Calculated properties

amorphous Al2O3 with 7.2 OH per nm², H2 adsorbed on a full inhibitor layer of (dimethylamino)dimethyl(octyl)silane (bound by SiMe2(nOct)(NMe2) + H* → SiC10H23* + C2H7N; 2.7 per nm²), 1.11 nm² cell by rev-vdW-DF2//r2SCAN+rVV10 (remark: r2SCAN+rVV10 missed its lab check on layers' densities and losses; includes a surface proton's move; one patch of a glass that a learned potential made; the slab has a lower form) => molecular adsorption energy, E(surface + molecule) − E(surface) − E(molecule) -0.12 eV
Ru(0001) (clean surface), H2 adsorbed on a full inhibitor layer of isopropanol (bound by iPrOH → C3H7O* + ½ H2; 3.8 per nm²), 1.57 nm² cell by optB88-vdW//r2SCAN+rVV10 (remark: r2SCAN+rVV10 missed its lab check on layers' densities and losses; the adsorbed molecule has a nearly broken bond) => molecular adsorption energy, E(surface + molecule) − E(surface) − E(molecule) -0.18 eV
amorphous WO3 with 4.1 OH per nm² (a model of tungsten's native oxide), HfCl4 adsorbed on a full inhibitor layer of butylphosphonic acid (bound by BuPO3H2 + OH* → PC4H10O3* + H2O; 1.4 per nm²), less one molecule per cell,, 1.46 nm² cell by rev-vdW-DF2//r2SCAN+rVV10 (remark: not checked against measurements; one patch of a glass that a learned potential made) => molecular adsorption energy, E(surface + molecule) − E(surface) − E(molecule) -0.92 eV
amorphous MoO3 with 4.1 OH per nm² (a model of molybdenum's native oxide), tricarbonyl(trimethylenemethane)ruthenium adsorbed on a full inhibitor layer of butanethiol (bound by BuSH + OH* → C4H9S* + H2O; 4.1 per nm²), 1.46 nm² cell by HSE06-D3(BJ)//r2SCAN+rVV10 (remark: not checked against measurements; one patch of a glass that a learned potential made) => molecular adsorption energy, E(surface + molecule) − E(surface) − E(molecule) -0.75 eV
β-Si3N4(0001) with Cl and NH coverages of 6.0 and 6.0 nm⁻², (cyclopentadienyl)tris(dimethylamido)hafnium adsorbed, 1.50 nm² cell by r2SCAN+rVV10 (remark: not checked against measurements) => molecular adsorption energy, E(surface + molecule) − E(surface) − E(molecule) -0.63 eV
Pt(111) (clean surface), MoCl5 adsorbed on a full inhibitor layer of butylphosphonic acid (bound by BuPO3H2 → PC4H10O3* + ½ H2; 4.8 per nm²), less one molecule per cell,, 1.67 nm² cell by r2SCAN+rVV10 (remark: not checked against measurements; the reference layer relaxed to a lower form) => molecular adsorption energy, E(surface + molecule) − E(surface) − E(molecule) -2.05 eV
TiN(111), with a full layer of O in the places of the next N, and H on one O in three, carrying the product of O-H* + Ru(EtCp)(NC4H4) → O-Ru(EtCp)* + pyrrole, H2 adsorbed, 0.93 nm² cell by optB88-vdW//r2SCAN+rVV10 (remark: not checked against measurements; the precursor's own reaction is doubtful) => molecular adsorption energy, E(surface + molecule) − E(surface) − E(molecule) -0.14 eV
Mo(110), with half a layer of O in threefold hollows (2×1), HfCl4 adsorbed on a full inhibitor layer of butanethiol (bound by BuSH → C4H9S* + ½ H2; 5.0 per nm²), 1.82 nm² cell by optB88-vdW//r2SCAN+rVV10 (remark: not checked against measurements) => molecular adsorption energy, E(surface + molecule) − E(surface) − E(molecule) -0.64 eV
hydroxylated monoclinic HfO2(-111), with 2.3 terminal OH and 2.3 bridging OH per nm², RuO4 adsorbed, 1.31 nm² cell by r2SCAN+rVV10 (remark: not checked against measurements) => molecular adsorption energy, E(surface + molecule) − E(surface) − E(molecule) -1.52 eV
low-cristobalite SiO2(101) carrying 4.9 single (non-geminal) silanols per nm², bis(ethylbenzene)molybdenum adsorbed, 1.63 nm² cell by r2SCAN+rVV10 (remark: not checked against measurements) => molecular adsorption energy, E(surface + molecule) − E(surface) − E(molecule) -1.02 eV
Cu(111) (clean surface), (2,4-dimethylpentadienyl)(ethylcyclopentadienyl)ruthenium adsorbed on a full inhibitor layer of acetylacetone (enol) (bound by Hacac → C5H7O2* + ½ H2; 2.7 per nm²), less one molecule per cell,, 1.48 nm² cell by optB88-vdW//r2SCAN+rVV10 (remark: not checked against measurements) => molecular adsorption energy, E(surface + molecule) − E(surface) − E(molecule) -1.31 eV
(0001)-oriented 4H-SiC whose topmost Si atoms each carry one OH, bis(ethylbenzene)molybdenum adsorbed, 0.98 nm² cell by rev-vdW-DF2//r2SCAN+rVV10 (remark: not checked against measurements; an electron probably moves on adsorption; on the hexagonally stacked one of this polytype's two terraces) => molecular adsorption energy, E(surface + molecule) − E(surface) − E(molecule) -0.79 eV
W(110) (clean surface), H2O adsorbed on a full inhibitor layer of butyltrihydroxysilane (bound by Si(nBu)(OH)3 → SiC4H11O3* + ½ H2; 5.4 per nm²), 1.48 nm² cell by rev-vdW-DF2//r2SCAN+rVV10 (remark: r2SCAN+rVV10 missed its lab check on layers' densities and losses; includes a rearrangement of the surface) => molecular adsorption energy, E(surface + molecule) − E(surface) − E(molecule) -0.63 eV
OH/H-terminated Si(100)-(2×1) (one of each per dimer, all OH on the same side of the dimer row), tetrakis(dimethylamido)hafnium adsorbed on a full inhibitor layer of (dimethylamino)trimethylsilane (bound by SiMe3(NMe2) + H* → SiC3H9* + C2H7N; 3.4 per nm²), 1.18 nm² cell by ωB97M-V//r2SCAN+rVV10 (remark: not checked against measurements) => molecular adsorption energy, E(surface + molecule) − E(surface) − E(molecule) -0.67 eV
GaN(0001), with OH on three in four of the top Ga atoms and H2O on the rest, MoO2Cl2 adsorbed, 1.05 nm² cell by r2SCAN+rVV10 (remark: not checked against measurements; includes a rearrangement of the surface; the polar slab has an unscreened field; the slab has a lower form) => molecular adsorption energy, E(surface + molecule) − E(surface) − E(molecule) -1.63 eV
hydroxylated (0001) surface of hexagonal La2O3 with 10.0 OH groups per nm², MoCl5 adsorbed on a full inhibitor layer of butanethiol (bound by BuSH + OH* → C4H9S* + H2O; 5.8 per nm²), less one molecule per cell,, 1.20 nm² cell by r2SCAN+rVV10 (remark: not checked against measurements; the slab has a lower form; the surface has many forms, and lower ones may exist) => molecular adsorption energy, E(surface + molecule) − E(surface) − E(molecule) -0.84 eV